{"formula": "gaseous WCl5(NEtMe)", "case": "name: pentachloro(ethylmethylamido)tungsten", "xc": "G0W0@ωB97X-D3(BJ)//ωB97X-D3(BJ)", "remark": "not checked against measurements", "negative of the energy of occupied level 1 relative to vacuum, counted from the highest, degenerate levels grouped [eV]": 9.9, "negative of the energy of occupied level 2 relative to vacuum, counted from the highest, degenerate levels grouped [eV]": 10.6, "negative of the energy of occupied level 3 relative to vacuum, counted from the highest, degenerate levels grouped [eV]": 11.2, "negative of the energy of occupied level 4 relative to vacuum, counted from the highest, degenerate levels grouped [eV]": 11.3, "negative of the energy of occupied level 5 relative to vacuum, counted from the highest, degenerate levels grouped [eV]": 12.4, "negative of the energy of occupied level 6 relative to vacuum, counted from the highest, degenerate levels grouped [eV]": 12.8}
{"formula": "gaseous MgCp(iPr)", "case": "name: (cyclopentadienyl)(isopropyl)magnesium", "xc": "G0W0@ωB97X-D3(BJ)//ωB97X-D3(BJ)", "negative of the energy of occupied level 1 relative to vacuum, counted from the highest, degenerate levels grouped [eV]": 8.2}
{"formula": "gaseous Co(NMe2)2", "case": "name: bis(dimethylamido)cobalt", "xc": "G0W0@ωB97X-D3(BJ)//ωB97X-D3(BJ)", "remark": "not checked against measurements", "negative of the energy of occupied level 1 relative to vacuum, counted from the highest, degenerate levels grouped [eV]": 7.2, "negative of the energy of occupied level 2 relative to vacuum, counted from the highest, degenerate levels grouped [eV]": 7.5, "negative of the energy of occupied level 3 relative to vacuum, counted from the highest, degenerate levels grouped [eV]": 8.3, "negative of the energy of occupied level 4 relative to vacuum, counted from the highest, degenerate levels grouped [eV]": 8.4, "negative of the energy of occupied level 5 relative to vacuum, counted from the highest, degenerate levels grouped [eV]": 8.9, "negative of the energy of occupied level 6 relative to vacuum, counted from the highest, degenerate levels grouped [eV]": 9.3}
{"formula": "gaseous SiHBrI2", "case": "name: bromodiiodosilane", "xc": "G0W0@ωB97X-D3(BJ)//ωB97X-D3(BJ)", "negative of the energy of occupied level 1 relative to vacuum, counted from the highest, degenerate levels grouped [eV]": 9.9, "negative of the energy of occupied level 2 relative to vacuum, counted from the highest, degenerate levels grouped [eV]": 10.3, "negative of the energy of occupied level 3 relative to vacuum, counted from the highest, degenerate levels grouped [eV]": 10.6, "negative of the energy of occupied level 4 relative to vacuum, counted from the highest, degenerate levels grouped [eV]": 11.2, "negative of the energy of occupied level 5 relative to vacuum, counted from the highest, degenerate levels grouped [eV]": 12.8, "negative of the energy of occupied level 6 relative to vacuum, counted from the highest, degenerate levels grouped [eV]": 13.1}
{"formula": "gaseous CO2", "case": "name: carbon dioxide", "xc": "G0W0@ωB97X-D3(BJ)//ωB97X-D3(BJ)", "negative of the energy of occupied level 1 relative to vacuum, counted from the highest, degenerate levels grouped [eV]": 13.9, "negative of the energy of occupied level 2 relative to vacuum, counted from the highest, degenerate levels grouped [eV]": 18.0, "negative of the energy of occupied level 3 relative to vacuum, counted from the highest, degenerate levels grouped [eV]": 18.2, "negative of the energy of occupied level 4 relative to vacuum, counted from the highest, degenerate levels grouped [eV]": 19.4}
{"formula": "gaseous Mo(CO)4(NH3)", "case": "name: amminetetracarbonylmolybdenum", "xc": "G0W0@ωB97X-D3(BJ)//ωB97X-D3(BJ)", "remark": "not checked against measurements", "negative of the energy of occupied level 1 relative to vacuum, counted from the highest, degenerate levels grouped [eV]": 7.4, "negative of the energy of occupied level 2 relative to vacuum, counted from the highest, degenerate levels grouped [eV]": 7.7, "negative of the energy of occupied level 3 relative to vacuum, counted from the highest, degenerate levels grouped [eV]": 13.0, "negative of the energy of occupied level 4 relative to vacuum, counted from the highest, degenerate levels grouped [eV]": 13.1, "negative of the energy of occupied level 5 relative to vacuum, counted from the highest, degenerate levels grouped [eV]": 13.8, "negative of the energy of occupied level 6 relative to vacuum, counted from the highest, degenerate levels grouped [eV]": 14.2}
{"formula": "gaseous H2CS", "case": "name: thioformaldehyde", "xc": "G0W0@ωB97X-D3(BJ)//ωB97X-D3(BJ)", "negative of the energy of occupied level 1 relative to vacuum, counted from the highest, degenerate levels grouped [eV]": 9.4, "negative of the energy of occupied level 2 relative to vacuum, counted from the highest, degenerate levels grouped [eV]": 11.8, "negative of the energy of occupied level 3 relative to vacuum, counted from the highest, degenerate levels grouped [eV]": 14.1, "negative of the energy of occupied level 4 relative to vacuum, counted from the highest, degenerate levels grouped [eV]": 16.2, "negative of the energy of occupied level 5 relative to vacuum, counted from the highest, degenerate levels grouped [eV]": 19.9}
{"formula": "gaseous Nb(NH2)", "case": "name: amidoniobium", "xc": "G0W0@ωB97X-D3(BJ)//ωB97X-D3(BJ)", "remark": "not checked against measurements", "negative of the energy of occupied level 1 relative to vacuum, counted from the highest, degenerate levels grouped [eV]": 6.7, "negative of the energy of occupied level 2 relative to vacuum, counted from the highest, degenerate levels grouped [eV]": 6.8, "negative of the energy of occupied level 3 relative to vacuum, counted from the highest, degenerate levels grouped [eV]": 9.7, "negative of the energy of occupied level 4 relative to vacuum, counted from the highest, degenerate levels grouped [eV]": 12.7, "negative of the energy of occupied level 5 relative to vacuum, counted from the highest, degenerate levels grouped [eV]": 15.9, "negative of the energy of occupied level 6 relative to vacuum, counted from the highest, degenerate levels grouped [eV]": 25.4}
{"formula": "gaseous GaHMe2", "case": "name: hydridodimethylgallium", "xc": "G0W0@ωB97X-D3(BJ)//ωB97X-D3(BJ)", "negative of the energy of occupied level 1 relative to vacuum, counted from the highest, degenerate levels grouped [eV]": 10.1}
{"formula": "gaseous CF3SO3H", "case": "name: trifluoromethanesulfonic acid", "xc": "G0W0@ωB97X-D3(BJ)//ωB97X-D3(BJ)", "negative of the energy of occupied level 1 relative to vacuum, counted from the highest, degenerate levels grouped [eV]": 13.0, "negative of the energy of occupied level 2 relative to vacuum, counted from the highest, degenerate levels grouped [eV]": 13.6, "negative of the energy of occupied level 3 relative to vacuum, counted from the highest, degenerate levels grouped [eV]": 14.1, "negative of the energy of occupied level 4 relative to vacuum, counted from the highest, degenerate levels grouped [eV]": 14.8, "negative of the energy of occupied level 5 relative to vacuum, counted from the highest, degenerate levels grouped [eV]": 16.3, "negative of the energy of occupied level 6 relative to vacuum, counted from the highest, degenerate levels grouped [eV]": 16.5}
{"formula": "gaseous Hf(NMe2)", "case": "name: (dimethylamido)hafnium", "xc": "G0W0@ωB97X-D3(BJ)//ωB97X-D3(BJ)", "remark": "not checked against measurements", "negative of the energy of occupied level 1 relative to vacuum, counted from the highest, degenerate levels grouped [eV]": 5.8, "negative of the energy of occupied level 2 relative to vacuum, counted from the highest, degenerate levels grouped [eV]": 6.3, "negative of the energy of occupied level 3 relative to vacuum, counted from the highest, degenerate levels grouped [eV]": 6.9, "negative of the energy of occupied level 4 relative to vacuum, counted from the highest, degenerate levels grouped [eV]": 8.9, "negative of the energy of occupied level 5 relative to vacuum, counted from the highest, degenerate levels grouped [eV]": 11.6, "negative of the energy of occupied level 6 relative to vacuum, counted from the highest, degenerate levels grouped [eV]": 13.3}
{"formula": "gaseous La(iPr-fmd)2", "case": "name: bis(N,N'-diisopropylformamidinato)lanthanum", "xc": "G0W0@ωB97X-D3(BJ)//ωB97X-D3(BJ)", "remark": "not checked against measurements", "negative of the energy of occupied level 1 relative to vacuum, counted from the highest, degenerate levels grouped [eV]": 4.3, "negative of the energy of occupied level 2 relative to vacuum, counted from the highest, degenerate levels grouped [eV]": 7.7, "negative of the energy of occupied level 3 relative to vacuum, counted from the highest, degenerate levels grouped [eV]": 7.9, "negative of the energy of occupied level 4 relative to vacuum, counted from the highest, degenerate levels grouped [eV]": 9.3, "negative of the energy of occupied level 5 relative to vacuum, counted from the highest, degenerate levels grouped [eV]": 10.0, "negative of the energy of occupied level 6 relative to vacuum, counted from the highest, degenerate levels grouped [eV]": 10.3}
{"formula": "gaseous MoBr", "case": "name: molybdenum monobromide", "xc": "G0W0@ωB97X-D3(BJ)//ωB97X-D3(BJ)", "remark": "not checked against measurements", "negative of the energy of occupied level 1 relative to vacuum, counted from the highest, degenerate levels grouped [eV]": 8.2, "negative of the energy of occupied level 2 relative to vacuum, counted from the highest, degenerate levels grouped [eV]": 8.2, "negative of the energy of occupied level 3 relative to vacuum, counted from the highest, degenerate levels grouped [eV]": 9.0, "negative of the energy of occupied level 4 relative to vacuum, counted from the highest, degenerate levels grouped [eV]": 9.9, "negative of the energy of occupied level 5 relative to vacuum, counted from the highest, degenerate levels grouped [eV]": 10.6, "negative of the energy of occupied level 6 relative to vacuum, counted from the highest, degenerate levels grouped [eV]": 10.8}
{"formula": "gaseous AsF", "case": "name: arsenic monofluoride", "xc": "G0W0@ωB97X-D3(BJ)//ωB97X-D3(BJ)", "remark": "not checked against measurements", "negative of the energy of occupied level 1 relative to vacuum, counted from the highest, degenerate levels grouped [eV]": 9.5, "negative of the energy of occupied level 2 relative to vacuum, counted from the highest, degenerate levels grouped [eV]": 14.2, "negative of the energy of occupied level 3 relative to vacuum, counted from the highest, degenerate levels grouped [eV]": 15.0, "negative of the energy of occupied level 4 relative to vacuum, counted from the highest, degenerate levels grouped [eV]": 15.3, "negative of the energy of occupied level 5 relative to vacuum, counted from the highest, degenerate levels grouped [eV]": 15.7, "negative of the energy of occupied level 6 relative to vacuum, counted from the highest, degenerate levels grouped [eV]": 19.1}
{"formula": "gaseous Et2S2", "case": "name: diethyl disulfide", "xc": "G0W0@ωB97X-D3(BJ)//ωB97X-D3(BJ)", "negative of the energy of occupied level 1 relative to vacuum, counted from the highest, degenerate levels grouped [eV]": 8.9, "negative of the energy of occupied level 2 relative to vacuum, counted from the highest, degenerate levels grouped [eV]": 9.1, "negative of the energy of occupied level 3 relative to vacuum, counted from the highest, degenerate levels grouped [eV]": 11.2, "negative of the energy of occupied level 4 relative to vacuum, counted from the highest, degenerate levels grouped [eV]": 11.9, "negative of the energy of occupied level 5 relative to vacuum, counted from the highest, degenerate levels grouped [eV]": 12.8, "negative of the energy of occupied level 6 relative to vacuum, counted from the highest, degenerate levels grouped [eV]": 13.4}
{"formula": "gaseous Ti(vinyl)4", "case": "name: tetravinyltitanium", "xc": "G0W0@ωB97X-D3(BJ)//ωB97X-D3(BJ)", "remark": "not checked against measurements", "negative of the energy of occupied level 1 relative to vacuum, counted from the highest, degenerate levels grouped [eV]": 9.5, "negative of the energy of occupied level 2 relative to vacuum, counted from the highest, degenerate levels grouped [eV]": 9.6, "negative of the energy of occupied level 3 relative to vacuum, counted from the highest, degenerate levels grouped [eV]": 9.8, "negative of the energy of occupied level 4 relative to vacuum, counted from the highest, degenerate levels grouped [eV]": 9.9, "negative of the energy of occupied level 5 relative to vacuum, counted from the highest, degenerate levels grouped [eV]": 10.3, "negative of the energy of occupied level 6 relative to vacuum, counted from the highest, degenerate levels grouped [eV]": 13.6}
{"formula": "gaseous MnCp(NH2)", "case": "name: amido(cyclopentadienyl)manganese", "xc": "G0W0@ωB97X-D3(BJ)//ωB97X-D3(BJ)", "remark": "not checked against measurements", "negative of the energy of occupied level 1 relative to vacuum, counted from the highest, degenerate levels grouped [eV]": 7.5, "negative of the energy of occupied level 2 relative to vacuum, counted from the highest, degenerate levels grouped [eV]": 8.2, "negative of the energy of occupied level 3 relative to vacuum, counted from the highest, degenerate levels grouped [eV]": 8.6, "negative of the energy of occupied level 4 relative to vacuum, counted from the highest, degenerate levels grouped [eV]": 8.9, "negative of the energy of occupied level 5 relative to vacuum, counted from the highest, degenerate levels grouped [eV]": 9.0, "negative of the energy of occupied level 6 relative to vacuum, counted from the highest, degenerate levels grouped [eV]": 9.8}
{"formula": "gaseous SiF4(NMe3)", "case": "name: tetrafluoro(trimethylamine)silicon", "xc": "G0W0@ωB97X-D3(BJ)//ωB97X-D3(BJ)", "negative of the energy of occupied level 1 relative to vacuum, counted from the highest, degenerate levels grouped [eV]": 11.6, "negative of the energy of occupied level 2 relative to vacuum, counted from the highest, degenerate levels grouped [eV]": 14.0, "negative of the energy of occupied level 3 relative to vacuum, counted from the highest, degenerate levels grouped [eV]": 14.1, "negative of the energy of occupied level 4 relative to vacuum, counted from the highest, degenerate levels grouped [eV]": 14.9, "negative of the energy of occupied level 5 relative to vacuum, counted from the highest, degenerate levels grouped [eV]": 15.0, "negative of the energy of occupied level 6 relative to vacuum, counted from the highest, degenerate levels grouped [eV]": 15.2}
{"formula": "gaseous GaCl(OiPr)", "case": "name: chloro(isopropoxo)gallium", "xc": "G0W0@ωB97X-D3(BJ)//ωB97X-D3(BJ)", "remark": "not checked against measurements", "negative of the energy of occupied level 1 relative to vacuum, counted from the highest, degenerate levels grouped [eV]": 8.6, "negative of the energy of occupied level 2 relative to vacuum, counted from the highest, degenerate levels grouped [eV]": 10.5, "negative of the energy of occupied level 3 relative to vacuum, counted from the highest, degenerate levels grouped [eV]": 10.9, "negative of the energy of occupied level 4 relative to vacuum, counted from the highest, degenerate levels grouped [eV]": 11.5, "negative of the energy of occupied level 5 relative to vacuum, counted from the highest, degenerate levels grouped [eV]": 11.6, "negative of the energy of occupied level 6 relative to vacuum, counted from the highest, degenerate levels grouped [eV]": 11.7}
{"formula": "gaseous SiH2(SiMe3)", "case": "name: dihydrido(trimethylsilyl)silicon", "xc": "G0W0@ωB97X-D3(BJ)//ωB97X-D3(BJ)", "remark": "not checked against measurements", "negative of the energy of occupied level 1 relative to vacuum, counted from the highest, degenerate levels grouped [eV]": 7.9, "negative of the energy of occupied level 2 relative to vacuum, counted from the highest, degenerate levels grouped [eV]": 10.0, "negative of the energy of occupied level 3 relative to vacuum, counted from the highest, degenerate levels grouped [eV]": 10.3, "negative of the energy of occupied level 4 relative to vacuum, counted from the highest, degenerate levels grouped [eV]": 11.1, "negative of the energy of occupied level 5 relative to vacuum, counted from the highest, degenerate levels grouped [eV]": 12.3, "negative of the energy of occupied level 6 relative to vacuum, counted from the highest, degenerate levels grouped [eV]": 13.8}
{"formula": "gaseous SiF2(NEt2)", "case": "name: (diethylamido)difluorosilicon", "xc": "G0W0@ωB97X-D3(BJ)//ωB97X-D3(BJ)", "remark": "not checked against measurements", "negative of the energy of occupied level 1 relative to vacuum, counted from the highest, degenerate levels grouped [eV]": 8.4, "negative of the energy of occupied level 2 relative to vacuum, counted from the highest, degenerate levels grouped [eV]": 9.3, "negative of the energy of occupied level 3 relative to vacuum, counted from the highest, degenerate levels grouped [eV]": 10.1, "negative of the energy of occupied level 4 relative to vacuum, counted from the highest, degenerate levels grouped [eV]": 12.5, "negative of the energy of occupied level 5 relative to vacuum, counted from the highest, degenerate levels grouped [eV]": 12.8, "negative of the energy of occupied level 6 relative to vacuum, counted from the highest, degenerate levels grouped [eV]": 13.4}
{"formula": "gaseous GaH2(OMe)", "case": "name: dihydrido(methoxo)gallium", "xc": "G0W0@ωB97X-D3(BJ)//ωB97X-D3(BJ)", "negative of the energy of occupied level 1 relative to vacuum, counted from the highest, degenerate levels grouped [eV]": 10.5}
{"formula": "gaseous BBr3", "case": "name: boron tribromide", "xc": "G0W0@ωB97X-D3(BJ)//ωB97X-D3(BJ)", "negative of the energy of occupied level 1 relative to vacuum, counted from the highest, degenerate levels grouped [eV]": 10.6, "negative of the energy of occupied level 2 relative to vacuum, counted from the highest, degenerate levels grouped [eV]": 11.4, "negative of the energy of occupied level 3 relative to vacuum, counted from the highest, degenerate levels grouped [eV]": 13.1, "negative of the energy of occupied level 4 relative to vacuum, counted from the highest, degenerate levels grouped [eV]": 14.3, "negative of the energy of occupied level 5 relative to vacuum, counted from the highest, degenerate levels grouped [eV]": 16.9}
{"formula": "gaseous MoCl5(NMe3)", "case": "name: pentachloro(trimethylamine)molybdenum", "xc": "G0W0@ωB97X-D3(BJ)//ωB97X-D3(BJ)", "remark": "not checked against measurements", "negative of the energy of occupied level 1 relative to vacuum, counted from the highest, degenerate levels grouped [eV]": 9.0, "negative of the energy of occupied level 2 relative to vacuum, counted from the highest, degenerate levels grouped [eV]": 10.4, "negative of the energy of occupied level 3 relative to vacuum, counted from the highest, degenerate levels grouped [eV]": 10.8, "negative of the energy of occupied level 4 relative to vacuum, counted from the highest, degenerate levels grouped [eV]": 10.9, "negative of the energy of occupied level 5 relative to vacuum, counted from the highest, degenerate levels grouped [eV]": 11.0, "negative of the energy of occupied level 6 relative to vacuum, counted from the highest, degenerate levels grouped [eV]": 11.2}
{"formula": "gaseous W(PH3)", "case": "name: (phosphine)tungsten", "xc": "G0W0@ωB97X-D3(BJ)//ωB97X-D3(BJ)", "remark": "not checked against measurements; a ground state's spin is unsure", "negative of the energy of occupied level 1 relative to vacuum, counted from the highest, degenerate levels grouped [eV]": 5.5, "negative of the energy of occupied level 2 relative to vacuum, counted from the highest, degenerate levels grouped [eV]": 7.0, "negative of the energy of occupied level 3 relative to vacuum, counted from the highest, degenerate levels grouped [eV]": 7.4, "negative of the energy of occupied level 4 relative to vacuum, counted from the highest, degenerate levels grouped [eV]": 7.7, "negative of the energy of occupied level 5 relative to vacuum, counted from the highest, degenerate levels grouped [eV]": 12.2, "negative of the energy of occupied level 6 relative to vacuum, counted from the highest, degenerate levels grouped [eV]": 12.9}
{"formula": "gaseous SH(NEtMe)", "case": "name: (ethylmethylamido)hydridosulfur", "xc": "G0W0@ωB97X-D3(BJ)//ωB97X-D3(BJ)", "negative of the energy of occupied level 1 relative to vacuum, counted from the highest, degenerate levels grouped [eV]": 9.3, "negative of the energy of occupied level 2 relative to vacuum, counted from the highest, degenerate levels grouped [eV]": 9.4, "negative of the energy of occupied level 3 relative to vacuum, counted from the highest, degenerate levels grouped [eV]": 12.0, "negative of the energy of occupied level 4 relative to vacuum, counted from the highest, degenerate levels grouped [eV]": 12.9, "negative of the energy of occupied level 5 relative to vacuum, counted from the highest, degenerate levels grouped [eV]": 13.5, "negative of the energy of occupied level 6 relative to vacuum, counted from the highest, degenerate levels grouped [eV]": 14.3}
{"formula": "gaseous ZnH(NHtBu)", "case": "name: (tert-butylamido)hydridozinc", "xc": "G0W0@ωB97X-D3(BJ)//ωB97X-D3(BJ)", "negative of the energy of occupied level 1 relative to vacuum, counted from the highest, degenerate levels grouped [eV]": 8.2}
{"formula": "gaseous WCl4", "case": "name: tungsten tetrachloride", "xc": "G0W0@ωB97X-D3(BJ)//ωB97X-D3(BJ)", "remark": "not checked against measurements", "negative of the energy of occupied level 1 relative to vacuum, counted from the highest, degenerate levels grouped [eV]": 8.5, "negative of the energy of occupied level 2 relative to vacuum, counted from the highest, degenerate levels grouped [eV]": 12.0, "negative of the energy of occupied level 3 relative to vacuum, counted from the highest, degenerate levels grouped [eV]": 12.3, "negative of the energy of occupied level 4 relative to vacuum, counted from the highest, degenerate levels grouped [eV]": 12.9, "negative of the energy of occupied level 5 relative to vacuum, counted from the highest, degenerate levels grouped [eV]": 13.3, "negative of the energy of occupied level 6 relative to vacuum, counted from the highest, degenerate levels grouped [eV]": 14.0}
{"formula": "gaseous BH2(vinyl)", "case": "name: vinylborane", "xc": "G0W0@ωB97X-D3(BJ)//ωB97X-D3(BJ)", "negative of the energy of occupied level 1 relative to vacuum, counted from the highest, degenerate levels grouped [eV]": 10.9, "negative of the energy of occupied level 2 relative to vacuum, counted from the highest, degenerate levels grouped [eV]": 12.3, "negative of the energy of occupied level 3 relative to vacuum, counted from the highest, degenerate levels grouped [eV]": 14.4, "negative of the energy of occupied level 4 relative to vacuum, counted from the highest, degenerate levels grouped [eV]": 15.9, "negative of the energy of occupied level 5 relative to vacuum, counted from the highest, degenerate levels grouped [eV]": 17.4, "negative of the energy of occupied level 6 relative to vacuum, counted from the highest, degenerate levels grouped [eV]": 19.8}
{"formula": "gaseous FeH", "case": "name: iron monohydride", "xc": "G0W0@ωB97X-D3(BJ)//ωB97X-D3(BJ)", "remark": "not checked against measurements", "negative of the energy of occupied level 1 relative to vacuum, counted from the highest, degenerate levels grouped [eV]": 6.8, "negative of the energy of occupied level 2 relative to vacuum, counted from the highest, degenerate levels grouped [eV]": 7.7, "negative of the energy of occupied level 3 relative to vacuum, counted from the highest, degenerate levels grouped [eV]": 8.9, "negative of the energy of occupied level 4 relative to vacuum, counted from the highest, degenerate levels grouped [eV]": 9.9, "negative of the energy of occupied level 5 relative to vacuum, counted from the highest, degenerate levels grouped [eV]": 10.6, "negative of the energy of occupied level 6 relative to vacuum, counted from the highest, degenerate levels grouped [eV]": 10.8}
{"formula": "gaseous ReBr3", "case": "name: rhenium tribromide", "xc": "G0W0@ωB97X-D3(BJ)//ωB97X-D3(BJ)", "remark": "not checked against measurements", "negative of the energy of occupied level 1 relative to vacuum, counted from the highest, degenerate levels grouped [eV]": 8.6, "negative of the energy of occupied level 2 relative to vacuum, counted from the highest, degenerate levels grouped [eV]": 9.4, "negative of the energy of occupied level 3 relative to vacuum, counted from the highest, degenerate levels grouped [eV]": 9.7, "negative of the energy of occupied level 4 relative to vacuum, counted from the highest, degenerate levels grouped [eV]": 10.4, "negative of the energy of occupied level 5 relative to vacuum, counted from the highest, degenerate levels grouped [eV]": 10.8, "negative of the energy of occupied level 6 relative to vacuum, counted from the highest, degenerate levels grouped [eV]": 11.1}
{"formula": "gaseous RhO(OH)2", "case": "name: dihydroxooxorhodium", "xc": "G0W0@ωB97X-D3(BJ)//ωB97X-D3(BJ)", "remark": "not checked against measurements", "negative of the energy of occupied level 1 relative to vacuum, counted from the highest, degenerate levels grouped [eV]": 10.1, "negative of the energy of occupied level 2 relative to vacuum, counted from the highest, degenerate levels grouped [eV]": 10.3, "negative of the energy of occupied level 3 relative to vacuum, counted from the highest, degenerate levels grouped [eV]": 10.6, "negative of the energy of occupied level 4 relative to vacuum, counted from the highest, degenerate levels grouped [eV]": 10.9, "negative of the energy of occupied level 5 relative to vacuum, counted from the highest, degenerate levels grouped [eV]": 12.0, "negative of the energy of occupied level 6 relative to vacuum, counted from the highest, degenerate levels grouped [eV]": 12.5}